Calculated properties

Formula	Symmetry	System	Method	Result	experiment
lithium indium ditelluride	P3m1, no. 156	-	DFT-HSE06	theoretical bandgap energy 0.52 eV	LiInTe2 (chalcopyrite, I-42d): band gap = 1.46 eV
AuCoNbY	Amm2, no. 38	under 6 GPa pressure	DFT (LDA)	Fermi velocity averaged over the Fermi surface 3.400 10⁵ m/s	-
PbCsCl$_2$Br perovskite	P4/mmm, no. 123	-	DFT-PBE	ΔE$_f$ -1.54 eV/atom	-
red copper oxide	Pn-3m, no. 224	under uniaxial strain of -1.5% in the [001] direction	DFT-PBE	lowest optical phonon frequency at Γ (imaginary shown as negative) 64.85 1/cm	-